According to PBEsol on HSE06 geometries, a pair made of manganese substituting for gallium and lithium substituting for gallium (MnGa–LiGa) in wurtzite gallium mononitride in P6$_{3}$mc, no. 186 (charge +1, spin 1/2, about Cs symmetry, nucleus: Ga with 4 N at 1.92 to 2.03 Å, 3.2 Å from the atom with the most spin, mean of 2 alike) (remark: the ground state is unsure; may not be the lowest state of this charge; may be spin-contaminated; the isotropic part lacks core polarization) has a ⁶⁹Ga isotropic hyperfine coupling of 58.4 MHz and an axial hyperfine coupling constant b of ⁶⁹Ga (with A∥ = a + 2b) of 5.16 MHz.

At the DD-PBE0 on HSE06 geometries level, a pair made of titanium substituting for gallium and fluorine substituting for oxygen (TiGa–FO) in monoclinic gallium sesquioxide (charge +1, spin 1/2, on the O site with 3 Ga at a mean 1.91 Å and the Ga site with 6 O at a mean 2.00 Å, about C1 symmetry, nucleus: Ga with 4 O at 1.83 to 1.88 Å, 3.45 Å from the atom with the most spin) (remark: rough, as it's sensitive to the k-mesh; the isotropic part lacks core polarization) shows a ⁶⁹Ga isotropic hyperfine coupling of 18.3 MHz and an axial hyperfine coupling constant b of ⁶⁹Ga (with A∥ = a + 2b) of 0.80 MHz.

At the HSE06 hybrid DFT level, Ir on Ga's site in zinc-blende GaAs in F-43m (charge +1, spin 1/2, about C3v symmetry, nucleus: Ga with 4 As at 2.45 to 2.46 Å, 7.97 Å from the atom with the most spin, mean of 3 alike) (remark: sensitive to the k-mesh; rough, as it's sensitive to the k-mesh; the isotropic part lacks core polarization) shows a ⁶⁹Ga isotropic hyperfine coupling of 21.8 MHz and an axial hyperfine coupling constant b of ⁶⁹Ga (with A∥ = a + 2b) of 1.18 MHz.

At the r²SCAN on HSE06 geometries level, a pair made of zinc substituting for gallium and oxygen substituting for phosphorus (ZnGa–OP) in zinc-blende gallium monophosphide in F-43m, no. 216 (charge -1, spin 1/2, about Cs symmetry, nucleus: Ga with 4 P at 2.35 to 2.37 Å, 3.92 Å from the atom with the most spin, mean of 2 alike) (remark: this charge is never the stable one; the isotropic part lacks core polarization; in a test radical the isotropic part was over 25% off the all-electron value) shows a ⁶⁹Ga isotropic hyperfine coupling of 146 MHz and an axial hyperfine coupling constant b of ⁶⁹Ga (with A∥ = a + 2b) of 5.86 MHz.